Relaxed structures from a DFT study of RhSi (P213); B20 structure, in shear on (001) along [100]

They can include metastable forms, forms that only their symmetry keeps from distorting, and reference structures, such as a clean host or a free molecule. Many lattices were held, and may come from another functional.

The crystal (RhSi), relaxed in r2SCAN with its shear strain held at 1.4% and its other strains free:
{"group": "P2_1", "cell": {"a": 4.683, "b": 4.682, "c": 4.683, "beta": 90.8}, "sites": [["Rh", "2a", 0.153, 0.8475, 0.597], ["Rh", "2a", 0.3475, 0.1529, 0.0974], ["Si", "2a", 0.1584, 0.6577, 0.0923], ["Si", "2a", 0.3424, 0.3418, 0.5916]]}

The crystal (RhSi), relaxed in r2SCAN with its shear strain held at 3.5% and its other strains free:
{"group": "P2_1", "cell": {"a": 4.684, "b": 4.681, "c": 4.687, "beta": 92.0}, "sites": [["Rh", "2a", 0.1534, 0.848, 0.5966], ["Rh", "2a", 0.3477, 0.1531, 0.0975], ["Si", "2a", 0.1591, 0.6574, 0.0927], ["Si", "2a", 0.3432, 0.3415, 0.5907]]}

The crystal (RhSi), relaxed in r2SCAN with its shear strain held at 7% and its other strains free:
{"group": "P2_1", "cell": {"a": 4.689, "b": 4.677, "c": 4.703, "beta": 94.0}, "sites": [["Rh", "2a", 0.152, 0.653, 0.9029], ["Rh", "2a", 0.3452, 0.3491, 0.4049], ["Si", "2a", 0.1556, 0.8413, 0.4116], ["Si", "2a", 0.3398, 0.1566, 0.9074]]}

The crystal (RhSi), relaxed in r2SCAN with its shear strain held at 10.5% and its other strains free:
{"group": "P2_1", "cell": {"a": 4.698, "b": 4.67, "c": 4.728, "beta": 95.97}, "sites": [["Rh", "2a", 0.1518, 0.6525, 0.9039], ["Rh", "2a", 0.3429, 0.3505, 0.4075], ["Si", "2a", 0.1545, 0.8414, 0.4148], ["Si", "2a", 0.3387, 0.1556, 0.9084]]}

The crystal (RhSi), relaxed in r2SCAN with its shear strain held at 14% and its other strains free:
{"group": "P2_1", "cell": {"a": 4.715, "b": 4.659, "c": 4.761, "beta": 97.91}, "sites": [["Rh", "2a", 0.1614, 0.8522, 0.5871], ["Rh", "2a", 0.3485, 0.1511, 0.0942], ["Si", "2a", 0.1625, 0.6543, 0.0887], ["Si", "2a", 0.3458, 0.3424, 0.5806]]}

The crystal (RhSi), relaxed in r2SCAN with its shear strain held at 15.75% and its other strains free:
{"group": "P2_1", "cell": {"a": 4.731, "b": 4.652, "c": 4.776, "beta": 98.88}, "sites": [["Rh", "2a", 0.1513, 0.6503, 0.9073], ["Rh", "2a", 0.3356, 0.3529, 0.4171], ["Si", "2a", 0.1546, 0.8432, 0.4221], ["Si", "2a", 0.3369, 0.1537, 0.9138]]}

The crystal (RhSi), relaxed in r2SCAN with its shear strain held at 21% and its other strains free:
{"group": "P2_1", "cell": {"a": 4.702, "b": 4.602, "c": 4.947, "beta": 102.07}, "sites": [["Rh", "2a", 0.0789, 0.8508, 0.3511], ["Rh", "2a", 0.4528, 0.6495, 0.8216], ["Si", "2a", 0.0448, 0.3479, 0.1582], ["Si", "2a", 0.438, 0.1518, 0.6606]]}

The crystal (RhSi), relaxed in r2SCAN with its shear strain held at 19.25% and its other strains free:
{"group": "P2_1", "cell": {"a": 4.787, "b": 4.631, "c": 4.798, "beta": 100.83}, "sites": [["Rh", "2a", 0.1721, 0.8541, 0.5707], ["Rh", "2a", 0.3494, 0.1481, 0.0887], ["Si", "2a", 0.1633, 0.6524, 0.077], ["Si", "2a", 0.3432, 0.3455, 0.5714]]}

The crystal (RhSi), relaxed in r2SCAN with its shear strain held at 18.37% and its other strains free:
{"group": "P2_1", "cell": {"a": 4.764, "b": 4.639, "c": 4.799, "beta": 100.33}, "sites": [["Rh", "2a", 0.1701, 0.8539, 0.5744], ["Rh", "2a", 0.3491, 0.1486, 0.0899], ["Si", "2a", 0.1636, 0.6526, 0.0807], ["Si", "2a", 0.344, 0.3449, 0.5732]]}

The crystal (RhSi), relaxed in r2SCAN with its shear strain held at 17.5% and its other strains free:
{"group": "P2_1", "cell": {"a": 4.751, "b": 4.644, "c": 4.792, "beta": 99.85}, "sites": [["Rh", "2a", 0.1679, 0.8535, 0.5779], ["Rh", "2a", 0.3489, 0.1492, 0.091], ["Si", "2a", 0.1635, 0.6531, 0.0829], ["Si", "2a", 0.3447, 0.3441, 0.5748]]}

The crystal (RhSi), relaxed in PBEsol with its shear strain held at 1.4% and its other strains free:
{"group": "P2_1", "cell": {"a": 4.675, "b": 4.674, "c": 4.675, "beta": 90.8}, "sites": [["Rh", "2a", 0.1523, 0.6528, 0.9024], ["Rh", "2a", 0.3471, 0.3477, 0.4029], ["Si", "2a", 0.1576, 0.8419, 0.4081], ["Si", "2a", 0.3419, 0.1576, 0.9076]]}

The crystal (RhSi), relaxed in PBEsol with its shear strain held at 3.5% and its other strains free:
{"group": "P2_1", "cell": {"a": 4.676, "b": 4.672, "c": 4.679, "beta": 92.0}, "sites": [["Rh", "2a", 0.1535, 0.8481, 0.5966], ["Rh", "2a", 0.348, 0.153, 0.0976], ["Si", "2a", 0.1587, 0.6572, 0.0925], ["Si", "2a", 0.343, 0.3417, 0.5911]]}

The crystal (RhSi), relaxed in PBEsol with its shear strain held at 7% and its other strains free:
{"group": "P2_1", "cell": {"a": 4.683, "b": 4.668, "c": 4.692, "beta": 94.0}, "sites": [["Rh", "2a", 0.1548, 0.8492, 0.5951], ["Rh", "2a", 0.3484, 0.1529, 0.0973], ["Si", "2a", 0.1595, 0.6565, 0.0922], ["Si", "2a", 0.3438, 0.3414, 0.5893]]}

The crystal (RhSi), relaxed in PBEsol with its shear strain held at 10.5% and its other strains free:
{"group": "P2_1", "cell": {"a": 4.696, "b": 4.661, "c": 4.714, "beta": 95.98}, "sites": [["Rh", "2a", 0.151, 0.6523, 0.9037], ["Rh", "2a", 0.3425, 0.3508, 0.408], ["Si", "2a", 0.1557, 0.8416, 0.4138], ["Si", "2a", 0.3397, 0.1554, 0.9095]]}

The crystal (RhSi), relaxed in PBEsol with its shear strain held at 14% and its other strains free:
{"group": "P2_1", "cell": {"a": 4.715, "b": 4.652, "c": 4.741, "beta": 97.93}, "sites": [["Rh", "2a", 0.1618, 0.8524, 0.5864], ["Rh", "2a", 0.3495, 0.151, 0.0942], ["Si", "2a", 0.1613, 0.6542, 0.0872], ["Si", "2a", 0.3444, 0.3424, 0.5818]]}

The crystal (RhSi), relaxed in PBEsol with its shear strain held at 17.5% and its other strains free:
{"group": "P2_1", "cell": {"a": 4.757, "b": 4.636, "c": 4.765, "beta": 99.88}, "sites": [["Rh", "2a", 0.169, 0.8538, 0.5755], ["Rh", "2a", 0.3503, 0.1488, 0.0903], ["Si", "2a", 0.1621, 0.6529, 0.0796], ["Si", "2a", 0.3427, 0.3445, 0.5757]]}

The crystal (RhSi), relaxed in PBEsol with its shear strain held at 21% and its other strains free:
{"group": "P2_1", "cell": {"a": 4.43, "b": 4.651, "c": 5.154, "beta": 102.8}, "sites": [["Rh", "2a", 0.0428, 0.1509, 0.8543], ["Rh", "2a", 0.4564, 0.8492, 0.6455], ["Si", "2a", 0.0302, 0.1382, 0.3434], ["Si", "2a", 0.4699, 0.8617, 0.1566]]}

The crystal (RhSi), relaxed in PBEsol with its shear strain held at 15.75% and its other strains free:
{"group": "P2_1", "cell": {"a": 4.734, "b": 4.644, "c": 4.753, "beta": 98.91}, "sites": [["Rh", "2a", 0.1652, 0.8529, 0.5817], ["Rh", "2a", 0.3498, 0.1502, 0.0924], ["Si", "2a", 0.1618, 0.6537, 0.0841], ["Si", "2a", 0.3437, 0.3432, 0.5791]]}

The crystal (RhSi), relaxed in RPBE with its shear strain held at 1.4% and its other strains free:
{"group": "P2_1", "cell": {"a": 4.74, "b": 4.739, "c": 4.74, "beta": 90.8}, "sites": [["Rh", "2a", 0.1519, 0.6522, 0.9018], ["Rh", "2a", 0.3477, 0.3482, 0.4024], ["Si", "2a", 0.1579, 0.8416, 0.4084], ["Si", "2a", 0.3416, 0.1579, 0.908]]}

The crystal (RhSi), relaxed in RPBE with its shear strain held at 3.5% and its other strains free:
{"group": "P2_1", "cell": {"a": 4.742, "b": 4.738, "c": 4.744, "beta": 92.0}, "sites": [["Rh", "2a", 0.1516, 0.6524, 0.9016], ["Rh", "2a", 0.3472, 0.3487, 0.4029], ["Si", "2a", 0.1573, 0.8414, 0.4092], ["Si", "2a", 0.341, 0.1575, 0.9077]]}

The crystal (RhSi), relaxed in RPBE with its shear strain held at 7% and its other strains free:
{"group": "P2_1", "cell": {"a": 4.747, "b": 4.733, "c": 4.76, "beta": 94.0}, "sites": [["Rh", "2a", 0.1542, 0.8497, 0.5954], ["Rh", "2a", 0.3485, 0.1523, 0.0981], ["Si", "2a", 0.16, 0.6568, 0.0918], ["Si", "2a", 0.3435, 0.3412, 0.5888]]}

The crystal (RhSi), relaxed in RPBE with its shear strain held at 10.5% and its other strains free:
{"group": "P2_1", "cell": {"a": 4.759, "b": 4.725, "c": 4.786, "beta": 95.97}, "sites": [["Rh", "2a", 0.157, 0.8512, 0.5922], ["Rh", "2a", 0.3486, 0.1517, 0.0971], ["Si", "2a", 0.1608, 0.6557, 0.0904], ["Si", "2a", 0.3442, 0.3414, 0.5856]]}

The crystal (RhSi), relaxed in RPBE with its shear strain held at 14% and its other strains free:
{"group": "P2_1", "cell": {"a": 4.778, "b": 4.713, "c": 4.818, "beta": 97.92}, "sites": [["Rh", "2a", 0.1512, 0.6504, 0.9049], ["Rh", "2a", 0.338, 0.3526, 0.414], ["Si", "2a", 0.1559, 0.8427, 0.4189], ["Si", "2a", 0.338, 0.1544, 0.913]]}

The crystal (RhSi), relaxed in RPBE with its shear strain held at 17.5% and its other strains free:
{"group": "P2_1", "cell": {"a": 4.818, "b": 4.698, "c": 4.846, "beta": 99.85}, "sites": [["Rh", "2a", 0.1695, 0.8535, 0.5748], ["Rh", "2a", 0.3491, 0.1484, 0.0912], ["Si", "2a", 0.1632, 0.6532, 0.0803], ["Si", "2a", 0.3425, 0.3449, 0.5751]]}

The crystal (RhSi), relaxed in RPBE with its shear strain held at 21% and its other strains free:
{"group": "P2_1", "cell": {"a": 4.482, "b": 4.73, "c": 5.233, "beta": 102.83}, "sites": [["Rh", "2a", 0.0442, 0.1533, 0.854], ["Rh", "2a", 0.4565, 0.8473, 0.6463], ["Si", "2a", 0.0303, 0.1378, 0.3423], ["Si", "2a", 0.4693, 0.8616, 0.1581]]}

The crystal (RhSi), relaxed in RPBE with its shear strain held at 15.75% and its other strains free:
{"group": "P2_1", "cell": {"a": 4.796, "b": 4.706, "c": 4.831, "beta": 98.89}, "sites": [["Rh", "2a", 0.1655, 0.8529, 0.581], ["Rh", "2a", 0.3488, 0.1497, 0.0933], ["Si", "2a", 0.1626, 0.6539, 0.0841], ["Si", "2a", 0.3435, 0.3435, 0.5784]]}
